- Cu (copper) (#225), type A step (close-packed edge, {100}-type riser) between (111) terraces, 1 ML high, unreconstructed: GGA-PBEsol (remark: not checked against measurements; not resolved from the numerical error) inverse-square step repulsion constant A (A/w² contribution to the step energy per length at separation w) 5 meV Å
- Pt (platinum) (#225), densely packed step exposing a triangular microfacet (step B) on the (111) facet, 1 ML high, unreconstructed: GGA-PBEsol (remark: not checked against measurements; fitted to a few narrow terraces) inverse-square step repulsion constant A (A/w² contribution to the step energy per length at separation w) 1751 meV Å
- MoSi2 (moly disilicide), [3-31] step on the (110) surface, C11b structure, unreconstructed, monolayer-high step: GGA-PBEsol (remark: not checked against measurements; fitted to a few narrow terraces) inverse-square step repulsion constant A (A/w² contribution to the step energy per length at separation w) 359 meV Å
- Mo (Im-3m), step along [1-11] on the (110) surface, unreconstructed, one layer high: GGA-PBEsol (remark: not checked against measurements; not resolved from the numerical error) inverse-square step repulsion constant A (A/w² contribution to the step energy per length at separation w) -49 meV Å